Simulation summary

* I41/amd TiO₂ (anatase) as a freestanding (100) slab 7 cation layers thick, bare: LDA on r2SCAN+rVV10 geometries (remark: not checked against measurements; these methods wrongly put other TiO2 phases below rutile) ΔE vs. bulk rutile (P42/mnm) 268.6 meV per cation, total energy of the uncleaved crystal relative to that of bulk rutile (space group P42/mnm) -35.8 meV per cation